Task: estimate the PBEsol result for Cu-site Rh in stannite ZnCu2SiTe4 (I-42m) (1 out of 10).
Answer: calculated gap between filled and empty levels 0.000 eV

Task: estimate the r2SCAN result for Ta3Os (P4/mmm).
Answer: density of states within about 0.4 eV of the Fermi level 0.430 states/eV per atom